C7H8Cl2O4 (#5) by r2SCAN+rVV10 => formation enthalpy -0.4 eV/atom
CaTi8Se16 (P-3m1) by r2SCAN+rVV10 => formation enthalpy -1.4 eV/atom
LaMgFeAl2 (#123) by r²SCAN => formation enthalpy -0.2 eV/atom
CuNiO2 (P63/mmc) by r2SCAN+U => formation enthalpy -0.9 eV/atom
SrPmAgS3 (#11) by r²SCAN => formation enthalpy -1.8 eV/atom
MoPd2Pt3 (#65) by r²SCAN => formation enthalpy -0.2 eV/atom
C14H15F6IrO (#2) by r2SCAN+rVV10 => formation enthalpy -0.5 eV/atom
Mg3Rh5Si2 (#127) by r²SCAN => formation enthalpy -0.7 eV/atom
Zr3Se4 (#12) by r²SCAN => formation enthalpy -1.5 eV/atom
BaSr3Ca2Mo2O12 (#160) by r²SCAN => formation enthalpy -2.9 eV/atom
Zr2VGa2 (#127) by r²SCAN => formation enthalpy -0.6 eV/atom
CsK3As2O5 (#8) by r²SCAN => formation enthalpy -1.7 eV/atom
Ba2Pd3PtAs4 (#115) by r²SCAN => formation enthalpy -0.8 eV/atom
K3Cr3TaSe8 (#166) by r2SCAN+rVV10 => formation enthalpy -1.1 eV/atom
Y5AuSe4 (I4/m) by r²SCAN => formation enthalpy -1.8 eV/atom
Li3Tl3MgCl8 (#166) by r2SCAN+rVV10 => formation enthalpy -1.7 eV/atom
Nd6Mg23C (#225) by r²SCAN => formation enthalpy -0.1 eV/atom
Ag4Au3Ga2 (#12) by r²SCAN => formation enthalpy -0.1 eV/atom
C18H18N2O (#4) by r2SCAN+rVV10 => formation enthalpy -0.1 eV/atom
BaSiO3 (#14) by r²SCAN => formation enthalpy -3.2 eV/atom; vs measured: BaSiO3 (P212121): formation enthalpy -1623.6 kJ/mol (298 K)
MgNiRuSi (F-43m) by r²SCAN => formation enthalpy -0.4 eV/atom
Na4PaU3N8 (#166) by r²SCAN => formation enthalpy -1.3 eV/atom
CaAs2 (Pnma) by r²SCAN => formation enthalpy -0.9 eV/atom
ErCoSi2 (Cmcm) by r²SCAN => formation enthalpy -0.8 eV/atom
Li3CrPu3S8 (#166) by r²SCAN => formation enthalpy -1.7 eV/atom
Ag2CrZr2S6 (#13) by r²SCAN => formation enthalpy -1.2 eV/atom
RbNb2PS10 (#7) by r²SCAN => formation enthalpy -0.9 eV/atom
Rb3InSi5O12(OH)2 (#9) by r²SCAN => formation enthalpy -2.6 eV/atom
CaCr2O2(PO4)2 (#70) by r2SCAN+U => formation enthalpy -2.5 eV/atom
Na2LiAsS4 (#121) by r²SCAN => formation enthalpy -0.9 eV/atom
Sr3Pt4Ge2 (#12) by r²SCAN => formation enthalpy -0.9 eV/atom
TiWZn (#129) by r²SCAN => formation enthalpy -0.1 eV/atom